Calculations on Mg2GeO4 in Imma (temperature: 300, bands: hse06, carriers: electrons, doping: 19) with derived from HSE06 and from r2SCAN's bands fitted to HSE06's (with spin-orbit coupling) yield a theoretical band gap with SOC of 4.97 eV. In the lab, Mg2GeO4 (spinel, Fd-3m) shows an optical gap of 5.1 eV (film, spectroscopic ellipsometry). With HSE06 (with r2SCAN's spin-orbit coupling added), we obtain for Hg3Ta2O2F8 in P1 (gap: HSE06, wavelength: 589, thickness: 500) a theoretical band gap with SOC of 2.23 eV and a theoretical lowest direct gap minus fundamental gap (SOC included) of 0.04 eV. Calculations on CaHfBr6 in P-31m with derived from HSE06 and from r2SCAN's bands with HSE06's correction to the gap (with spin-orbit coupling) yield a theoretical band gap with SOC of 3.71 eV. With r2SCAN's bands with HSE06's correction to the gap (with spin-orbit coupling), we obtain for CsRbSn2O3 in R-3m (temperature: 300, carriers: holes, doping: 19) a theoretical band gap with SOC of 1.74 eV. With derived from HSE06 and from r2SCAN's bands fitted to HSE06's (with spin-orbit coupling), we obtain for spinel BeP2N4 (temperature: 300, bands: hse06, carriers: electrons, doping: 19) a theoretical band gap with SOC of 5.14 eV. With r2SCAN's bands with HSE06's correction to the gap (with spin-orbit coupling), we obtain for cubic Cu3N a theoretical band gap with SOC of 0.79 eV. As measured, it has a band gap of 1.75 eV. Calculations on Pt2TeBr2 in I-4m2 (temperature: 300, carriers: electrons, doping: 19) with r2SCAN's bands with HSE06's correction to the gap (with spin-orbit coupling) yield a theoretical band gap with SOC of 1.83 eV. With derived from HSE06 and from r2SCAN's bands fitted to HSE06's (with spin-orbit coupling), we obtain for CuGaI4 in I-4 (temperature: 300, bands: hse06, carriers: holes, doping: 19) a theoretical band gap with SOC of 2.51 eV.